{"formula": "NaGd(NH2)4", "sg": "No. 15", "xc": "r2SCAN", "electron effective mass m* [m_0]": 0.48}
{"formula": "strontium metaborate", "sg": "No. 9", "xc": "r2SCAN", "electron effective mass m* [m_0]": 0.56}